First-principles data

NbSi (space group Cmcm), ion: Si, by: vacancy, directions: 1 by a learned potential (on structures that it relaxed and DFT didn't) -> MLIP migration energy for vacancy-mediated Si diffusion along the most favorable pathway 0.70 eV